BaAu2O2 (space group #141), 197Au Mössbauer parameters by r2SCAN → quadrupole splitting (QS) at the Au site -4.61 mm/s, zz component of the Au electric-field-gradient tensor in its principal axis system -39.1 ×10²¹ V/m², (V_xx − V_yy)/V_zz at the Au site 0.84
LaAgAu (space group #71), 197Au Mössbauer parameters by r2SCAN → quadrupole splitting (QS) at the Au site 3.32 mm/s, zz component of the Au electric-field-gradient tensor in its principal axis system 31.3 ×10²¹ V/m², (V_xx − V_yy)/V_zz at the Au site 0.09
Ba2Ir2Ge2B (space group C2/m), 193Ir Mössbauer spectrum by r2SCAN → quadrupole splitting (QS) at the Ir site 1.25 mm/s, zz component of the Ir electric-field-gradient tensor in its principal axis system 8.08 ×10²¹ V/m², (V_xx − V_yy)/V_zz at the Ir site 0.14
Rb3Na2IrO6 (space group C2/m), 193Ir Mössbauer spectrum by r2SCAN → quadrupole splitting (QS) at the Ir site -1.04 mm/s, zz component of the Ir electric-field-gradient tensor in its principal axis system -6.38 ×10²¹ V/m², (V_xx − V_yy)/V_zz at the Ir site 0.61
NiRuIr (space group #40), 193Ir Mössbauer parameters by r2SCAN → quadrupole splitting (QS) at the Ir site -0.77 mm/s, zz component of the Ir electric-field-gradient tensor in its principal axis system -4.88 ×10²¹ V/m², (V_xx − V_yy)/V_zz at the Ir site 0.35
NiAuF6 (space group #15), 197Au Mössbauer parameters by r2SCAN → quadrupole splitting (QS) at the Au site -2.86 mm/s, zz component of the Au electric-field-gradient tensor in its principal axis system -26.9 ×10²¹ V/m², (V_xx − V_yy)/V_zz at the Au site 0.02
La2AgAuZn4 (space group Amm2), 197Au Mössbauer spectrum by r2SCAN → quadrupole splitting (QS) at the Au site 2.70 mm/s, zz component of the Au electric-field-gradient tensor in its principal axis system 24.8 ×10²¹ V/m², (V_xx − V_yy)/V_zz at the Au site 0.41
BaAuCrTe3 (space group P21/m), 197Au Mössbauer spectrum by r²SCAN+rVV10 → quadrupole splitting (QS) at the Au site 0.65 mm/s, zz component of the Au electric-field-gradient tensor in its principal axis system 6.07 ×10²¹ V/m², (V_xx − V_yy)/V_zz at the Au site 0.21